Computed values

formula, symmetry, case, method, result
CrB-type niobium monoboride, -, -1.6% biaxial strain in the (001) plane, r²SCAN, longest B–neighbour distance in the first coordination sphere 1.897 Å; out-of-plane strain ε_⊥ for the (001) orientation 0.844 %
AlB2N3, "Imm2, no. 44", at 5 GPa, r²SCAN, longest B–neighbour distance in the first coordination sphere 1.628 Å; (V − V_0)/V_0 -1.566 %
AlB3N4, "Cm, no. 8", -0.8% uniaxial strain along [100], r2SCAN+rVV10, longest B–neighbour distance in the first coordination sphere 1.475 Å; ⟨ε_⊥⟩ 0.045 %
TiCuB, "Cmcm, no. 63", -0.75% biaxial strain in the (001) plane, r²SCAN, longest B–neighbour distance in the first coordination sphere 1.756 Å; out-of-plane strain ε_⊥ for the (001) orientation 0.424 %
B5N3PAs, Imm2, at 2 GPa, r²SCAN, longest B–neighbour distance in the first coordination sphere 1.931 Å; (V − V_0)/V_0 -0.775 %